First-principles data

When the (100) surface of Pb4Se3Te in Imm2 (6.2 Å film) is calculated with GGA-PBEsol, the specific surface energy is 0.16 J/m2.
We ran GGA-PBEsol on W2Nb (100) in Cmmm, No. 65 (6.4 Å thick film) and found that its specific surface energy is 3.95 J/m2.
We ran r²SCAN on AlIn4PSb4 (100) in Imm2, No. 44 (4.4 Å thick film) and found that its specific surface energy is 0.39 J/m2.
When Mg2BaGe2 (100) in I4/mmm, No. 139 (9.2 Å thick film) is calculated with GGA-PBEsol, the specific surface energy is 0.89 J/m2.
When the (100) surface of Ni3Cu2Ga in Cmmm (3.7 Å film) is calculated with LDA (remark: doubtful: it includes the strain energy of another functional's geometry), the specific surface energy is 2.55 J/m2.
We ran r²SCAN on the (101) surface of LaRu2P2 in I4/mmm (7.5 Å film) (remark: doubtful: it includes the strain energy of another functional's geometry) and found that its specific surface energy is 1.56 J/m2.
We ran rigid-ion Morse (force field) on MgCa2O3 (11-20) in P-3m1, No. 164 (4.9 Å thick film) and found that its specific surface energy is 1.45 J/m2.
We ran GGA-PBEsol on ZnCdMg2S4 (010) in Cm, No. 8 (6.0 Å thick film) and found that its specific surface energy is 0.53 J/m2.